GGA-PBEsol run on VWC2 (vanadium tungsten carbide) (space group #25), -4.5% (001) biaxial strain finished: density of states within about 0.2 eV of the Fermi level = 0.607 states/eV per atom, mean Fermi velocity = 3.421 10⁵ m/s, energy relative to the unstrained cell = 101.5 meV/atom, mean in-plane stress, positive in tension = -40.48 GPa
LDA (VWN) run on TaNbN2 (tantalum niobium nitride) (space group #187), -1.5% (0001) biaxial strain finished: density of states within about 0.2 eV of the Fermi level = 0.180 states/eV per atom, mean Fermi velocity = 4.346 10⁵ m/s
GGA-PBE run on zinc-blende FeN (space group F-43m), +2.4% biaxial strain in the (001) plane, other dimensions held finished: density of states within about 0.2 eV of the Fermi level = 0.706 states/eV per atom, mean Fermi velocity = 3.413 10⁵ m/s, energy relative to the unstrained cell = 18.39 meV/atom, mean in-plane stress, positive in tension = 12.39 GPa
r²SCAN run on NbCrSi (niobium chromium silicide) (space group #189) finished: density of states within about 0.2 eV of the Fermi level = 0.476 states/eV per atom
GGA-PBE run on niobium phosphide (space group #187), at the lattice parameters of MoP finished: density of states within about 0.2 eV of the Fermi level = 0.304 states/eV per atom, mean Fermi velocity = 3.519 10⁵ m/s
LDA (VWN) run on TaReS3Te (space group #156) finished: density of states within about 0.2 eV of the Fermi level = 0.960 states/eV per atom
r²SCAN run on TaN (space group Fm-3m), on the lattice of VN finished: density of states within about 0.2 eV of the Fermi level = 0.297 states/eV per atom, mean Fermi velocity = 12.52 10⁵ m/s
SCAN run on HfTi2NiSi4 (hafnium titanium nickel silicide) (space group #6) finished: density of states within about 0.2 eV of the Fermi level = 0.527 states/eV per atom
RPBE run on KLaIrO4 (potassium lanthanum iridium oxide) (space group #107), -0.75% (110) biaxial strain finished: density of states within about 0.2 eV of the Fermi level = 0.525 states/eV per atom
optB88-vdW run on NaGaSeTe (space group #186), at the lattice parameters of InGaSeTe finished: density of states within about 0.2 eV of the Fermi level = 0.981 states/eV per atom
WC run on rutile-type ruthenium dioxide finished: density of states within about 0.2 eV of the Fermi level = 0.554 states/eV per atom
revPBE run on intermetallic Au3Ag (space group #221), at the lattice parameters of Au3Zn (remark: doubtful) finished: density of states within about 0.2 eV of the Fermi level = 0.251 states/eV per atom, mean Fermi velocity = 10.18 10⁵ m/s
WC run on copper gallium oxide (space group #65) (remark: doubtful) finished: density of states within about 0.2 eV of the Fermi level = 0.270 states/eV per atom
GGA-PBEsol run on PbSiH8 (space group #38) finished: density of states within about 0.2 eV of the Fermi level = 0.145 states/eV per atom
GGA-PBE run on BiAlPAs (space group #156) finished: density of states within about 0.2 eV of the Fermi level = 0.125 states/eV per atom
GGA-PBEsol run on intermetallic MoAg (space group #65), biaxially strained by +1.6% in the (001) plane, cell otherwise fixed finished: density of states within about 0.2 eV of the Fermi level = 0.691 states/eV per atom, mean Fermi velocity = 5.690 10⁵ m/s, energy relative to the unstrained cell = 12.23 meV/atom, mean in-plane stress, positive in tension = 7.598 GPa
LDA run on ZrAu (space group Pm-3m) finished: density of states within about 0.2 eV of the Fermi level = 1.249 states/eV per atom, mean Fermi velocity = 3.888 10⁵ m/s
GGA-PBEsol run on Ga2TeS (space group #123) finished: density of states within about 0.2 eV of the Fermi level = 0.320 states/eV per atom, mean Fermi velocity = 9.400 10⁵ m/s
r2SCAN+rVV10 run on intermetallic MoOs2Al (space group #225) finished: density of states within about 0.2 eV of the Fermi level = 0.606 states/eV per atom, mean Fermi velocity = 3.643 10⁵ m/s
GGA-PBEsol run on Pt2GeSi (space group #31), -1% (010) biaxial strain finished: density of states within about 0.2 eV of the Fermi level = 0.244 states/eV per atom
GGA-PBEsol run on intermetallic Fe3Co2Pd2 (space group #160) finished: density of states within about 0.2 eV of the Fermi level = 1.126 states/eV per atom, spin polarisation near the Fermi level = -67.17 %, largest spin moment on one atom = 2.686 μB
vdW-DF2 run on Cd2SSe (space group #123) (remark: doubtful) finished: density of states within about 0.2 eV of the Fermi level = 0.102 states/eV per atom
LDA run on LiFeS2 (space group P-3m1), +5.4% shear strain between [0001] and [1-100] finished: density of states within about 0.2 eV of the Fermi level = 0.884 states/eV per atom, mean Fermi velocity = 1.428 10⁵ m/s, spin polarisation near the Fermi level = -76.98 %, largest spin moment on one atom = 0.849 μB, energy relative to the unstrained cell = 5.780 meV/atom, shear stress = 2.505 GPa
GGA-PBEsol run on ZrTiSi2 (zirconium titanium silicide) (space group #26) finished: density of states within about 0.2 eV of the Fermi level = 0.296 states/eV per atom